Calculated properties

Calculations on lead titanium niobium oxide (Pb2TiNbO6) (#123) with PBEsol (remark: without LO-TO splitting) yield a top optical phonon of 631 cm⁻¹.

With PBEsol, we obtain for Ba2HoSbO6 (#225) (remark: not the ground state; without LO-TO splitting) a top optical phonon of 745 cm⁻¹.

With PET-OMAD-S (machine-learned potential), we obtain for indium gold antimonide (In4AuSb5) (#44) (remark: without LO-TO splitting) a top optical phonon of 173 cm⁻¹.

Calculations on tungsten niobium carbide (W2Nb3C5) (#187) with MACE-MPA-0 (machine-learned potential) (remark: without LO-TO splitting) yield a top optical phonon of 589 cm⁻¹.

Calculations on AlMo5 intermetallic (#65) with r2SCAN (remark: without LO-TO splitting) yield a top optical phonon of 321 cm⁻¹.

With SevenNet-0 (machine-learned potential), we obtain for ordered EuSe0.25Te0.75 (#166) (remark: without LO-TO splitting) a top optical phonon of 117 cm⁻¹.

Calculations on Y8Si5C (I-4) (+1.2% biaxial strain in the (001) plane) with PBEsol (remark: without LO-TO splitting) yield a top optical phonon of 341 cm⁻¹.

Calculations on gallium aluminum antimonide (GaAl2Sb3) (#156) with PBEsol (remark: without LO-TO splitting) yield a top optical phonon of 322 cm⁻¹.